formula, symmetry, theory, remark, result
CuNiSe4, C2/m, r²SCAN, elastically unstable, elastic tensor component C44 -5.2 GPa; elastic tensor component C55 27.7 GPa; elastic tensor component C66 38.5 GPa; elastic tensor component C15 -4.3 GPa; elastic tensor component C25 -2.7 GPa; elastic tensor component C35 -17.3 GPa
C₁₃H₁₂O₄, No. 4, r2SCAN+rVV10, -, elastic tensor component C11 20.6 GPa; elastic tensor component C12 10.2 GPa; elastic tensor component C13 6.9 GPa; elastic tensor component C22 18.1 GPa; elastic tensor component C23 6.8 GPa; elastic tensor component C33 34.5 GPa
NiO₇P₂, No. 2, r2SCAN+U, -, elastic tensor component C11 107 GPa; elastic tensor component C12 27.0 GPa; elastic tensor component C13 22.6 GPa; elastic tensor component C22 132 GPa; elastic tensor component C23 26.3 GPa; elastic tensor component C33 70.8 GPa
Ta4Nb3, R-3m, r²SCAN, -, elastic tensor component C11 264 GPa; elastic tensor component C12 156 GPa; elastic tensor component C13 155 GPa; elastic tensor component C33 261 GPa; elastic tensor component C44 54.6 GPa; elastic tensor component C14 -3.7 GPa
Mn₂Pd₈Te, No. 12, r²SCAN, -, elastic tensor component C11 228 GPa; elastic tensor component C12 117 GPa; elastic tensor component C13 105 GPa; elastic tensor component C22 190 GPa; elastic tensor component C23 135 GPa; elastic tensor component C33 215 GPa
VMoO5, Cm, r2SCAN+U, -, elastic tensor component C46 5.0 GPa
Ag₂InLa₄Pt, No. 166, r²SCAN, -, elastic tensor component C11 74.3 GPa; elastic tensor component C12 61.5 GPa; elastic tensor component C13 46.1 GPa; elastic tensor component C33 104 GPa; elastic tensor component C44 19.0 GPa; elastic tensor component C14 0.7 GPa
GeSi₃Ti₂, No. 20, r²SCAN, -, elastic tensor component C44 76.4 GPa; elastic tensor component C55 107 GPa; elastic tensor component C66 114 GPa